| compound | space group | case | functional | remark | surface energy per unit area [J/m²] |
|---|---|---|---|---|---|
| ZnHgMgTe3 | #156 | (11-20) face, 4.5 Å slab | DFT (PBE) | doubtful: it includes the strain energy of another functional's geometry | 0.2 |
| TiSi3C4 | #156 | (11-20) face, 6.3 Å slab | PET-OMAD-S (machine-learned potential) | - | 2.3 |